DFT results

| formula | space group | system | theory | remark | average electron effective mass [m_0] |
|---|---|---|---|---|---|
| tetragonal Hf2 O10 Zr3 | I4/mmm | under biaxial strain of +2% in the (001) plane | GGA-PBE | - | 0.88 |
| trigonal Be1 Cd2 S3 | P3m1 | - | GGA-PBEsol | - | 0.18 |
| monoclinic Hf1 S8 Sn2 Zr1 | C2/m | - | GGA-PBEsol | doubtful: the gap is so narrow that the bands may be inverted | 0.17 |
| rhombohedral Hf1 O3 Sr1 | R3m | - | LAK | doubtful | 0.50 |
| SrAl2TiO6 | R32 | - | r²SCAN | - | 1.52 |
| Mo4Se3Te5 | P3m1 | - | GGA-PBE | - | 0.59 |
| hexagonal Al1 In2 O6 Sc1 | P-6m2 | at the lattice parameters of ScGa2AlO6 | r2SCAN+rVV10 | doubtful | 0.70 |
| tetragonal K1 Mg1 Sb1 | P4/nmm | under biaxial strain of -1.5% in the (001) plane | LDA | - | 0.28 |
| orthorhombic Cd1 Se1 Te1 Zn1 | Pmm2 | - | GGA-PBE | - | 0.06 |
| GeSiO4 | F-43m | - | r²SCAN | - | 0.50 |
| trigonal In1 N3 Sc1 Y1 | P3m1 | - | r²SCAN | - | 0.50 |
| HfZrSiGeO8 | I-4m2 | - | GGA-PBE | - | 1.60 |
| TiGeSi2O8 | P3m1 | on the lattice of ZrGeSi2O8 | GGA-PBEsol | - | 3.55 |
| orthorhombic Ge1 Hf1 O8 Si2 | Immm | at the lattice parameters of HfSnSi2O8 | PBEsol+U | - | 0.31 |
| hexagonal Al1 As1 B1 N1 | P-6m2 | under biaxial strain of -0.5% in the (0001) plane | LDA | - | 0.23 |
| trigonal Cd1 S2 Se1 Zn2 | P3m1 | under biaxial strain of -1.2% in the (0001) plane | mBJ | - | 0.24 |